HfTiSnS₆ (Cm)
functional: rev-vdW-DF2
strong-absorption onset (α = 10 μm⁻¹): 1.306 eV
spectral reflectance at 589 nm: 38.41 %
refractive index n (λ = 589 nm): 3.316
extinction coefficient at 589 nm: 1.705
refractive index n (λ = 193 nm): 2.038
extinction coefficient at 193 nm: 2.088

Sc₄FeGa₃ (P4/mmm), (110) face, 4.5 Å film
functional: HSE06
N(E) within ~0.2 eV of E_F: 0.416 states/eV per atom